DFT results

With r2SCAN ΔSCF, we obtain for a Zn atom (neighbours O at 1.91, 1.98 and 2.01 Å; H at 1.74 Å; nearest metal Ga at 2.91 Å; 1.74 Å from the defect) at an O vacancy holding two H (charge +2; as one H on metal and a hydroxyl; the missing O was bonded to 2 In, 1 Ga and 1 Zn; nearest metals In at 2.0 Å, Zn at 2.1 Å, Ga at 2.3 Å, In at 2.8 Å and Zn at 3.2 Å) in InGaZnO4 in the amorphous state (remark: not checked against measurements; a learned potential made the glass; without the cell's charged background, about 0.2 eV higher per unit of positive charge) a core-electron binding energy shift ΔCEBE of Zn 2p from the Zn mean in the defect-free film of 0.41 eV. Calculations on a pair made of H in an interstitial position and H in an interstitial position in quartz (SiO2) [P3221, no. 154] (charge -1, spin 1/2, about C2 symmetry, nucleus: O with 2 Si at 1.60 to 1.63 Å, 2.78 Å from the atom with the most spin, mean of 2 alike) with PBEsol on HSE06 geometries (remark: this charge is never the stable one) yield an isotropic ¹⁷O HFCC of -1.92 MHz, an anisotropic ¹⁷O hyperfine coupling constant b (A∥ = a + 2b) of -1.28 MHz, a ¹⁷O quadrupolar coupling constant C_Q of -5.20 MHz and a Voronoi atomic spin population ρ of 0.010 electrons.